Calculated properties

a-InGaZnO4 at a low density of 5.24 g/cm³, Ga atom (bonded to 4 O at 1.84 to 1.88 Å), quenched sample no. 2, free of defects by HSE06 on r2SCAN geometries (remark: such values missed their lab check; a learned potential made the glass) → quadrupole coupling C_Q of ⁷¹Ga 18.8 MHz